| compound | symmetry | functional | volume [Å^3/atom] |
|---|---|---|---|
| Ba2HfPbO6 | P4/mmm | DFT (PBEsol) | 15.0 |